First-principles data

We ran r²SCAN+rVV10 on the reaction [C6H6N]* + HfCl4 → Cl* + [C6H6N]HfCl3 at a full inhibitor layer of aniline (bound by aniline + OH* → C6H6N* + H2O; 2.7 per nm²), less one molecule per cell, on a-TiO₂ with a surface OH coverage of 4.1 per nm² (1.46 nm² of surface per supercell) (remark: not checked against measurements; one patch of a glass that a learned potential made) and found that its ΔE_r for non-interacting reactants going to non-interacting products is 0.41 eV. We ran optB88-vdW//r²SCAN+rVV10 on the reaction O-H* + IiPr → O* and (IiPr·H)* (IiPr = 1,3-diisopropylimidazol-2-ylidene) on a-Al₂O₃ with a surface OH coverage of 7.2 per nm² (2.22 nm² of surface per supercell) (remark: not checked against measurements; one patch of a glass that a learned potential made; the path is probably at a poor site; the slab has a lower form) and found that its adsorbed-product state energy with respect to the isolated reactants is -2.13 eV. We ran r²SCAN+rVV10 on the reaction [C5H5N]* + Ru(PhEt)(Et-chd) → [C5H5N]Ru(PhEt)* + Et-chd (Ru(PhEt)(Et-chd) = (1-ethyl-1,4-cyclohexadiene)(ethylbenzene)ruthenium) at a full inhibitor layer of pyridine (bound by pyridine → pyridine*; 2.5 per nm²) on clean Ru(0001) surface (1.57 nm² of surface per supercell) (remark: not checked against measurements; a spectator ligand has slipped on or left its metal) and found that its ΔE_r for non-interacting reactants going to non-interacting products is -0.64 eV. When SiH(CH₃)₃(ads) → Si(CH₃)₃(ads) + H(ads) on the Ir(111) surface is calculated with optB88-vdW//rev-vdW-DF2 (remark: not checked against measurements), the ΔE_rxn (species adsorbed separately) is -1.39 eV. When the reaction Rh(CH2CHCH2)2* + O* → Rh(CH2CHCH2)* + CH2CHCH2O* on Rh(111) is calculated with r²SCAN+rVV10//rev-vdW-DF2 (remark: this method puts whole depositions too far uphill; the slab's lower magnetic state isn't used), the ΔE_rxn (species adsorbed separately) is 0.60 eV. When the reaction Ru(CH2C(CH)CH2)(CO)3* → Ru(CO)3* + CH2C(CH)CH2* on Ru/Si-terminated CsCl-type RuSi(110) is calculated with optB88-vdW//rev-vdW-DF2 (remark: this method puts whole depositions too far uphill), the ΔE_rxn (species adsorbed separately) is 0.01 eV. We ran r²SCAN+rVV10 on the reaction O-H* + Hf(NMe2)4 → O-Hf(NMe2)3* + HNMe2 (Hf(NMe2)4 = tetrakis(dimethylamido)hafnium) at a full inhibitor layer of ethanethiol (bound by EtSH + OH* → C2H5S* + H2O; 3.3 per nm²), less one molecule per cell, on amorphous HfO2 with 6.7 OH per nm² (1.19 nm² cell) (remark: not checked against measurements; one patch of a glass that a learned potential made; the separated products may be too high) and found that its ΔE_r for non-interacting reactants going to non-interacting products is -1.42 eV. When the ALD surface step SiH₄* + Cl* → SiH₃* + HCl* on Mo(110) with 8.9 nm⁻² of preadsorbed Cl (slab area 1.12 × 10⁻¹⁴ cm² per cell) is calculated with r²SCAN+rVV10//rev-vdW-DF2 (remark: not checked against measurements; an adsorbed state may be short-lived; it may split as it lands; the layer rearranges into a higher form than its reference, and a lower one may exist), the ΔE_rxn (species adsorbed separately) is 0.80 eV. When the etch step (*O)3Si(CH3) + HCl(g) → (*O)2SiCl(CH3) + *OH (HCl breaking the Si-O back bond) on amorphous SiO₂ surface bearing 4.1 Si-CH₃ groups per square nanometer (initial d(Si-O) = 1.61, 1.64, 1.66 Å and d(Si-C) = 1.84 Å at the reacting Si, 1.66 Å bond broken, cell area 1.45 nm²) is calculated with RPBE//r²SCAN+rVV10 (remark: not checked against measurements; may include the release of crowding strain; one patch of a glass that a learned potential made; one site of one small amorphous model), the product energy minus the sum of the isolated reactant energies is -1.02 eV. When the reaction cyclo[CH₂CH₂CH₂CH₂CH₂]* → cyclo[CH₂CH₂CH₂CH₂CH]* + H* on Si-terminated Mo₃Si(110) is calculated with RPBE//rev-vdW-DF2 (remark: not checked against measurements), the ΔE_rxn (species adsorbed separately) is 0.53 eV. We ran RPBE//rev-vdW-DF2 on the reaction Ti(CH3CH(CH3)OH)N* → TiN* + CH3CH(CH3)OH* on N/Ti-terminated TiN(100) (remark: this method puts whole depositions too far uphill) and found that its ΔE_rxn (species adsorbed separately) is 0.55 eV. When the reaction of Ti(N(CH₃)₂)2Cl₂* with Al(CH₃)₂* to form Ti(N(CH₃)₂)2Cl* and Al(CH₃)₂Cl* on Al-terminated Al₃Ti(110) is calculated with optB88-vdW//rev-vdW-DF2 (remark: this method puts whole depositions too far uphill; an adsorbate has partly split), the ΔE_rxn (species adsorbed separately) is 0.21 eV. When the etch step (*Si)SiH(OH)2 + H(g) → *Si• + SiH2(OH)2(g) (H• breaking the last Si-Si back bond) on Si(111) covered by 1 ML H (one per top Si atom) (periodic surface cell, 1.15 nm² in area) is calculated with rev-vdW-DF2//r²SCAN+rVV10 (remark: not checked against measurements), the energy change of reaction, separated reactants to products after desorption is -1.05 eV, the reaction energy from the separated reactants to the adsorbed products, before desorption is -1.34 eV and the desorption energy of the volatile product is 0.29 eV. When dissociation of adsorbed CHNH₂ into CNH₂* and H* on Si-terminated TaSi₂(101̄2) is calculated with rev-vdW-DF2 (remark: not checked against measurements; the surface itself rearranges), the ΔE_rxn (species adsorbed separately) is -0.02 eV. We ran r²SCAN+rVV10 on the reaction Si-H + H2O → Si-OH + H2 of one molecule with one Si-H bond in hydrogenated silicon-rich silicon nitride (SRN, a-SiN:H, H atomic fraction 13%) represented by Si₅₂N₅₆H₁₆ (at one 1.49 Å bond picked as typical, with the attacked Si bonded to 1 H, 1 N and 2 Si, and the leaving H to 1 Si) (remark: this method missed its lab check on reaction energies; the glass is a bond-switching model) and found that its overall reaction energy from the separated molecule and glass to the reacted glass and gaseous by-product (negative if exothermic) is -1.03 eV. When the reaction CH3CCH* → CH3CC* + H* on Cu(111) is calculated with rev-vdW-DF2 (remark: not checked against measurements), the ΔE_rxn (species adsorbed separately) is 0.48 eV. When the reaction Ru(dmpd)2 → C14H21Ru* + H* (by C-H scission, on the surface's metal atoms; Ru(dmpd)2 = bis(2,4-dimethylpentadienyl)ruthenium) on bare cubic TaN(100), distorted (1.54 nm² of surface per supercell) is calculated with optB88-vdW//r²SCAN+rVV10 (remark: not checked against measurements; its electronic state is in doubt; other bonds change too; the ideal slab's distortion is peculiar to this cell), the adsorbed-product state energy with respect to the isolated reactants is -4.91 eV. We ran rev-vdW-DF2 on the reaction cyclo[CH(SiH3)CHCHCHCH]* → cyclo[CH(SiH2)CHCHCHCH]* + H* on Si-terminated hexagonal MoSi2(10-11) (remark: not checked against measurements) and found that its ΔE_rxn (species adsorbed separately) is -1.04 eV. We ran r²SCAN+rVV10 on the reaction B-N + H2 → B-H + H-N of one molecule with one B-N bond in amorphous SiBCN containing 8 atomic percent hydrogen (modeled as Si₂₈B₂₄N₅₄C₈H₁₀) (at one 1.4 Å bond picked as typical, with the attacked B bonded to 2 N and 1 C, and the leaving N to 1 H, 1 B and 1 Si at angles of 120° and 123° to the bond) (remark: this method missed its lab check on reaction energies; the glass is a bond-switching model; this glass's gap and easiest reactions may be those of defects; the attacked bond doesn't fully break) and found that its Δ_rE relative to the infinitely separated molecule and glass, negative if exoergic is 0.63 eV. When the etch step (*Ge)3GeCl + Cl(g) → (*Ge)2GeCl2 + *Ge• (Cl• breaking the Ge-Ge back bond) on Ge(111) covered by 1 ML Cl (one per top Ge atom) (periodic surface cell, 1.25 nm² in area) is calculated with HSE06-D3(BJ)//r²SCAN+rVV10 (remark: not checked against measurements; its electronic state is in doubt; other bonds change too; without the halogen atom's spin-orbit coupling), the reaction energy with the separated reactants as the zero of energy is 0.12 eV. When the reaction SiI3CH3* → SiI2CH3* + I* on Si-terminated ZrSi2(021) (axes c < a < b) is calculated with r²SCAN+rVV10//rev-vdW-DF2 (remark: not checked against measurements), the ΔE_rxn (species adsorbed separately) is -1.98 eV. We ran RPBE//r²SCAN+rVV10 on the reaction MoOCl4 → MoOCl2* + Cl* + Cl* (in which further bonds part too) on bare C54-TiSi2(001) (1.57 nm² cell) (remark: not checked against measurements; other bonds change too; the slab has a lower form) and found that its adsorbed-product state energy with respect to the isolated reactants is -4.90 eV. When the conversion of SiH₄* + Cl* into SiH₃* + HCl* on the Si-terminated PtSi(011) slab (bulk cell with b < a < c) is calculated with RPBE//rev-vdW-DF2 (remark: not checked against measurements), the ΔE_rxn (species adsorbed separately) is 0.62 eV. We ran rev-vdW-DF2 on r²SCAN+rVV10 geometries on the reaction Si-O + H2O → Si-OH + H-O of one molecule with one Si-O bond in non-crystalline HfSiO₄ (at one 1.59 Å bond between the attacked Si (bonded to 4 O) and the leaving O (bonded to 1 Si and 1 Hf, bond angle 117°), selected for its low transition state) (remark: the same calculation in r2SCAN+rVV10 missed its lab check on reaction energies; a learned potential made the glass; other bonds change too; the search is unsure in glasses with a metal; the attacked bond doesn't fully break) and found that its Δ_rE relative to the infinitely separated molecule and glass, negative if exoergic is -0.25 eV.